Simulation summary

orthorhombic MgS₄Ta₂ [Pnnm, #58]; DFT-HSE06; formation energy from the elements: -1.37 eV/atom